Crystal	Space group	Theory	Optical absorption per unit volume of a small spherical particle in water between 400 and 700 nm [μm²/μm³]	Optical absorption per unit volume of a small spherical particle in water between 700 and 1350 nm [μm²/μm³]
Ga4Pd4Sr3	I-43m	r2SCAN meta-GGA	29	4.8
Al5ZrSc4	P4/mmm	r2SCAN meta-GGA	14	3.6